{"compound": "AlRu3Sc4", "space_group": "#229", "method": "PET-OMat-S (machine-learned potential)", "bulk modulus B [GPa]": 122}
{"compound": "ordered Si0.5Sn0.5 (010) surface", "space_group": "#44", "system": "hydrogen-terminated film, 7.4 Å thick", "method": "PBE", "ionization potential [eV]": 4.8}
{"compound": "CoSiW (100) surface", "space_group": "#62", "system": "slab thickness = 6.0 Å", "method": "PBE", "remark": "doubtful: it includes the strain energy of another functional's geometry", "γ_surf [J m⁻²]": 3.1}
{"compound": "SiO2", "space_group": "I41/amd", "system": "Ge substituting for Si, 1 in 10", "method": "PBEsol", "remark": "doubtful", "energy of substitution [eV]": 3.2}
{"compound": "MoSe2Te2Zr", "space_group": "#6", "system": "isolated sheet, 1-layer", "method": "r2SCAN+rVV10", "ΔEf [eV atom⁻¹]": -0.7}
{"compound": "L10 NiCu", "space_group": "P4/mmm", "system": "(110) surface, 14.0 Å film", "method": "PBEsol", "work function Φ [eV]": 5.0}
{"compound": "InAl2As2Sb", "space_group": "Imm2", "system": "neutral H interstitial, 30-atom cell", "method": "HSE06", "remark": "doubtful", "total spin magnetic moment of the cell [μB]": 1}
{"compound": "NiRuSi4 (100) surface", "space_group": "#12", "system": "slab thickness = 12.5 Å", "method": "r²SCAN", "near-Fermi-level density of states (DOS, window half-width ≈ 0.2 eV) [states/eV per atom]": 0.331}
{"compound": "wurtzite GaN", "space_group": "P63mc", "system": "neutral Ga vacancy, 36-atom cell", "method": "PBE+D3(BJ)", "remark": "doubtful", "total spin magnetic moment of the cell [μB]": 3}
{"compound": "CoFeNi (010) surface", "space_group": "#44", "system": "slab thickness = 7.0 Å", "method": "LDA", "work function Φ [eV]": 5.1}
{"compound": "Na2Te", "system": "slab cut parallel to the (110) plane, ~8 Å thick, outermost Na replaced by K", "method": "HSE06@PBE", "calculated Eg^dir [eV]": 2.455}
{"compound": "CdSeTeZn (11-20) surface", "space_group": "#160", "system": "slab thickness = 6.6 Å", "method": "PBE", "ionization potential [eV]": 5.5}
{"compound": "karrooite (MgTi2O5)", "space_group": "Cmcm", "system": "(001) surface, 15.0 Å film", "method": "PBEsol", "CBM depth below vacuum [eV]": 3.9}
{"compound": "CoP3", "space_group": "#204", "system": "neutral Co vacancy, 32-atom host supercell, Co-rich regime", "method": "LAK", "remark": "doubtful: it includes the strain energy of another functional's geometry", "energy of formation [eV]": 5.1}
{"compound": "ordered In0.75Ga0.25Se", "space_group": "#156", "system": "Sb on the Se site (site 1 of 4), site fraction 1/16", "method": "r2SCAN+D4", "calculated widest band gap in the vicinity of the Fermi level [eV]": 0.497, "calculated electronic gap between occupied and empty levels [eV]": 0.000}
{"compound": "GaIn2P3", "space_group": "#36", "method": "PET-OMat-S (machine-learned potential)", "volume [Å³ per atom]": 24}
{"compound": "TiNiGe2", "space_group": "Pmn21", "method": "PBEsol", "near-Fermi-level density of states (DOS, window half-width ≈ 0.2 eV) [states/eV per atom]": 0.421}
{"compound": "GaInO4Zn", "space_group": "#160", "system": "neutral O vacancy (next to 3 Ga), calculated in a cell of 28 atoms", "expt.": "undoped GaInO4Zn (phase not stated): band gap 3.4 eV", "method": "r²SCAN", "calculated widest band gap in the vicinity of the Fermi level [eV]": 1.872, "calculated electronic gap between occupied and empty levels [eV]": 1.872}
{"compound": "S2Se2TaW", "space_group": "#8", "system": "isolated sheet, 1-layer", "method": "r²SCAN", "work function Φ [eV]": 5.7}
{"compound": "Co", "space_group": "Fm-3m", "system": "(111) surface, 12.0 Å film", "method": "PBEsol", "magnetization M [μB per atom]": 1.7}
{"compound": "Li7TaO6", "space_group": "R3", "system": "Ni substituting for Li (site 3 of 3), 7.14% Ni", "method": "HSEsol", "calculated electronic gap between occupied and empty levels [eV]": 0.000, "total spin magnetic moment of the cell [μB]": 1, "highest spin moment of any atom [μB]": 1.057}
{"compound": "CuO", "space_group": "#131", "method": "PBE+D3", "near-Fermi-level density of states (DOS, window half-width ≈ 0.2 eV) [states/eV per atom]": 0.565, "average Fermi velocity [10⁵ m/s]": 2.909}
{"compound": "AuI", "space_group": "#138", "system": "isolated sheet, 1-layer", "method": "r2SCAN+rVV10", "calculated band-gap energy [eV]": 1.9}
{"compound": "PtS (101) surface", "space_group": "#131", "system": "slab thickness = 18.1 Å", "expt.": "bulk PtS (P42/mmc): optical gap 0.8 eV (300 K, direct)", "method": "PBEsol", "calculated Eg^dir [eV]": 0.446}
{"compound": "Sb2SeTe2", "system": "neutral Te-on-Se antisite in a sheet, 35-atom cell", "method": "WC", "calculated widest band gap in the vicinity of the Fermi level [eV]": 0.841, "calculated electronic gap between occupied and empty levels [eV]": 0.841}
{"compound": "Sc3In2AlN6", "space_group": "C2/m", "system": "(100) surface, 9.5 Å film", "method": "PBEsol", "γ_surf [J m⁻²]": 2.0}
{"compound": "Ga4AlSb5", "space_group": "Cm", "system": "neutral Sb-on-Ga antisite (site 3 of 4), 30-atom cell", "method": "PBEsol+D3", "remark": "doubtful", "total spin magnetic moment of the cell [μB]": 0.444, "highest spin moment of any atom [μB]": 0.079}
{"compound": "BrN3SnTi2 (110) surface", "space_group": "#123", "system": "slab thickness = 8.6 Å", "method": "PBEsol", "γ_surf [J m⁻²]": -0.2}
{"compound": "AgCu2Sn", "space_group": "#63", "system": "neutral Sn vacancy, calculated in a cell of 32 atoms", "method": "PBEsol", "avg. 1NN radial relaxation around the defect (+ outward, − inward) [Å]": -0.093, "maximum change in position of a host atom [Å]": 0.301}
{"compound": "AlGaN3Sc (11-20) surface", "space_group": "#156", "system": "slab thickness = 8.1 Å", "method": "PBEsol", "γ_surf [J m⁻²]": 1.7}
{"compound": "CdCsLaN2 (100) surface", "space_group": "#36", "system": "slab thickness = 7.4 Å", "method": "PET-MAD-S 1.6 (machine-learned potential)", "γ_surf [J m⁻²]": 0.8}
{"compound": "BNa3SSe2", "space_group": "#9", "method": "PET-OMat-S (machine-learned potential)", "ΔEf [eV atom⁻¹]": -0.9}